Calculated properties

## PbSnSeTe in SnS-type monolayer form, Sn and Se up, Pb and Te down, second-lowest form kept from a search in a 2×2 cell, on the polar form's lattice, space group Cmm2
r²SCAN+rVV10 results
remark: not checked against measurements; only roughly relaxed, and may have returned to the polar or another known form
ΔE vs. the polar structure: 1.00 meV per 4-atom cell
magnitude of the electrostatic potential step across it: 0.39 V
thickness between the outermost atomic planes: 2.92 Å

## Si(100)-2×1 saturated with coadsorbed OH and H (one pair per dimer, all OH on one side of the row), reaction O-H* + Zr(NMe2)4 → O-Zr(NMe2)3* + HNMe2 (first ligand exchange), A_cell = 1.18 nm²
HSE06-D3(BJ)//r²SCAN+rVV10 results
remark: not checked against measurements
energy change on reactant adsorption (adsorbed minus separated): -1.35 eV

## a-ZrSiO4, one Kr atom, energetically preferred site in one glass model, centered 2.37 Å from the nearest atom of the unperturbed network, closest approach Kr–O at 2.79 Å
PBE0-D3(BJ) on r²SCAN+rVV10 geometries results
remark: not checked against measurements; a learned potential made the glass
insertion energy (from the gas phase, negative when bound): 0.54 eV

## the reaction CH2CHCH* → CHCHCH* + H* on Si-terminated Mo5Si3(110)
r²SCAN+rVV10//rev-vdW-DF2 results
remark: the same calculation in rev-vdW-DF2 missed its lab check
Ea from the adsorbed reactant: 0.93 eV

## zinc blende Zn0.67Mg0.33O with Sn on 4.17% of the cation sites and compensating vacancies on 4.17% of the cation sites, stress-free, one quasi-random Zn28Mg16Sn2O48 cell
r²SCAN+rVV10 results
remark: not checked against measurements
energy relative to the wurtzite phase: 65.3 meV per formula unit

## Pb2ZrTiO6 (space group R3m), Ru on Zr's site
DD-RSH-CAM results
remark: less sure for a partly filled d or f shell
ε(+/2+) − Ev: 0.41 eV
Ec − ε(+/2+): 4.00 eV
ε(0/+) − Ev: 1.74 eV
Ec − ε(0/+): 2.68 eV
ε(-/0) − Ev: 2.23 eV
Ec − ε(-/0): 2.18 eV

## hydroxylated α-cristobalite SiO2(101) with 4.9 single silanols per nm², etch step (*CH2)SiF2(CH3) + HF(g) + H2O(g) → *CH3 + H2O(g) + SiF3(CH3)(g) (HF breaking the last Si-C back bond, with H2O as the proton's relay), 1.63 nm² slab cell
transition-state theory on HSE06-D3(BJ)//r²SCAN+rVV10 results
remark: r2SCAN+rVV10 missed its lab check on barriers
base-10 logarithm of the forward rate constant in s⁻¹ at 25 °C, with the adsorbed state as the initial state: -22.2
base-10 logarithm of the forward rate constant in s⁻¹ at 250 °C, with the adsorbed state as the initial state: -7.6
base-10 logarithm of the forward rate constant in s⁻¹ at 600 °C, with the adsorbed state as the initial state: 0.2

## 4H-silicon carbide, Ca on the Si site (Ca_Si), 4H polytype, charge -1, spin 1/2, on the quasi-cubic site of Si, about Cs symmetry, nucleus: C with 3 Si at 1.80 to 1.81 Å and 1 Ca at 2.23 Å, 3.76 Å from the atom with the most spin, mean of 2 alike
DD-PBE0 on HSE06 geometries results
carbon-13 contact hyperfine coupling: 3.28 MHz
anisotropic ¹³C HFC A_aniso (A∥ = A_iso + 2A_aniso): 5.08 MHz
site spin magnetisation (Voronoi-cell integration): 0.049 electrons

## alpha-Al2O3 (space group R-3c), Si on Al's site next to Y on Al's site, in its lowest form at each charge
DD-r²SCAN results
remark: not checked against measurements
P_min (q = -1, EF at VBM), lowest principal value of the elastic dipole tensor Pij (P > 0 for expansion): 31.2 eV
second-largest principal value of the elastic dipole tensor Pij at q = -1 with the Fermi level at the valence band edge (positive sign for expansion): 45.7 eV
P1 in the -1 charge state for EF = Ev (elastic dipole principal values ordered P1 ≥ P2 ≥ P3, positive for dilatation of the crystal): 45.7 eV

## tetragonal P42/nmc Hf0.5Zr0.5O2 co-doped with Y on 12.5% of cation sites and F on 6.25% of anion sites, σ = 0, single SQS configuration, Hf14Zr14Y4O60F4
r²SCAN+rVV10 results
remark: not checked against measurements
short lattice constant of the pseudocubic cell: 5.105 Å
middle pseudocubic lattice parameter: 5.108 Å
largest pseudocubic lattice parameter: 5.222 Å

## β-gallium oxide (space group C2/m), Al-Ca pair (Al_Ga–Ca_Ga), charge 0, spin 1/2, on the Ga site with 6 O at a mean 2.00 Å and the Ga site with 6 O at a mean 2.00 Å, about C1 symmetry, nucleus: Ca with 6 O at 2.14 to 2.32 Å, part of the defect, 2.32 Å from the atom with the most spin
DD-PBE0 on HSE06 geometries results
remark: the isotropic part lacks core polarization
⁴³Ca Fermi contact coupling: 2.75 MHz
anisotropic ⁴³Ca hyperfine constant b (A∥ = a + 2b): -0.17 MHz

## In-Ga-Zn oxide (amorphous, 3:2:1 metal atomic ratio), O atom (bonded to 3 In and 1 Zn; 2.85 Å from the defect) at an O vacancy (charge +2; the missing O was bonded to 1 In, 1 Ga and 1 Zn; nearest metals In at 2.2 Å, Ga at 2.5 Å, Zn at 2.7 Å, Zn at 2.7 Å and In at 3.5 Å)
LAK on r²SCAN geometries results
remark: such values missed their lab check; a learned potential made the glass
¹⁷O quadrupole coupling C_Q (eQV_zz/h): 2.96 MHz

## amorphous Ga-Zn-O with Ga:Zn = 2:1, O atom (of a hydroxyl; neighbours Zn at 1.89 Å (which has 4 O), Zn at 1.89 Å (4 O); H at 0.992 Å; 0.99 Å from the defect) at interstitial H (charge +1; as a hydroxyl; nearest metals Zn at 2.3 Å, Ga at 2.4 Å, Zn at 2.5 Å, Ga at 2.7 Å and Ga at 3.2 Å), smeared by 1 eV, energy axis anchored to the peak position measured for ZnO
LAK with a full core hole on r²SCAN geometries results
remark: such values missed their lab check; a learned potential made the glass; includes a lasting rearrangement of the glass
O K-edge absorption onset at a cross section of 0.25 Mb: 533.20 eV
normalized first moment of the O K-edge XAS spectrum over 528–548 eV: 539.68 eV
E_peak (O K-edge XAS, peak 1 of 3): 538.3 eV
O K-edge absorption peak energy (2nd of 3 peaks): 540.3 eV
E_peak (O K-edge absorption, peak 3 of 3): 545.1 eV

## bilayer of GaSe-type GaInSe2 (Se-Ga-In-Se from the bottom) on SnSe2 midway between AbC AccA and AbC BaaB stacking, site letters run upward, cations lowercase and anions uppercase, layers constrained to equal in-plane lattice constants
r²SCAN+rVV10 results
remark: not checked against measurements
energy relative to AbC AccA stacking: 18.30 meV per unit cell
interlayer distance between facing atomic planes: 3.323 Å
ΔV (top vacuum − bottom vacuum): -227.2 mV

## In-Ga-Zn oxide (amorphous, 2:1:3 metal atomic ratio), Zn atom (bonded to 4 O; 2.76 Å from the defect) at an O vacancy holding one H (charge -1; as H on metal; the missing O was bonded to 2 In and 2 Zn; nearest metals In at 2.2 Å, In at 2.3 Å, Zn at 2.4 Å, Ga at 2.9 Å and Zn at 3.0 Å)
r2SCAN meta-GGA results
remark: not checked against measurements; a learned potential made the glass; it may ionize in a larger cell; metals trap two of the electrons, and in HSE06 such forms are almost never as stable as charge +1; without the cell's charged background, about 0.2 eV higher per unit of positive charge; with the core hole its sign may differ
initial-state chemical shift of the Zn 1s binding energy from its mean in the defect-free film: 0.35 eV
ΔEB(Zn 1s, initial state) with respect to the same site in the defect-free cell: 0.13 eV

## an extra Rh atom in amorphous GeSe2, mean over cells' lowest sites
HSE06 on r²SCAN geometries results
remark: not checked against measurements; a learned potential made the glass; the guest binds to a flaw of the glass in some cells; a charge between them is left out, as it didn't stay on the guest; inside a band
ε(+/3+) − Ev: -0.59 eV